First-principles data

Crystal, System, Functional, Remark, Result
ZrSiO4 in non-crystalline form, "reaction Si-O + H2O → Si-OH + H-O of one molecule with one Si-O bond, at a single typical bond 1.58 Å long, where the attacked silicon has 4 Si–O bonds and the leaving oxygen has 1 O–Si and 1 O–Zr bonds 140° apart", transition-state theory on r²SCAN+rVV10, not checked against measurements; a learned potential made the glass; other bonds change too; the search is unsure in glasses with a metal; the attacked bond doesn't fully break; no tunnelling or back reaction, "base-10 logarithm of the per-bond reaction rate in s⁻¹ under equilibrium with the gas phase (p = 1 bar, T = 400 °C) -3.5; base-10 logarithm of the per-bond reaction rate in s⁻¹ under equilibrium with the gas phase (p = 1 bar, T = 900 °C) 0.1"
hydrogenated amorphous silicon (a-Si:H) containing 10% hydrogen (H12Si108 supercell), "reaction Si-H + HF → Si-F + H2 of one molecule with one Si-H bond, at a 1.5 Å bond chosen as representative, where the Si under attack has one H neighbor at 1.50 Å and three Si at 2.35, 2.36 and 2.36 Å, and the leaving H is bound to 1 Si", transition-state theory on r²SCAN+rVV10, not checked against measurements; a learned potential made the glass; some cells of the glass have a lower form; may be several orders of magnitude too high; no tunnelling or back reaction, "base-10 logarithm of the per-bond reaction rate in s⁻¹ under equilibrium with the gas phase (p = 1 bar, T = 25 °C) -15.8"